Simulation summary

When a Cu_i center in α-quartz SiO2 (net spin moment: 1 μB for charge +2, 0 μB for charge +1, metastable defect configuration for charge +1) is calculated with HSE06 hybrid DFT, the trap level E_t − E_v (+2/+1) is 1.44 eV and the trap depth E_c − E_t (+2/+1) is 6.39 eV.
We ran HSE06 on r2SCAN geometries on LiNbO3 (space group R3c) (structure type LiNbO3, shear plane (0001), shear direction [2-1-10], other σ_ij = 0) (remark: the same calculation in r2SCAN missed its lab check) and found that its τ_ideal (est. at r2SCAN γ_peak) is 6.10 GPa.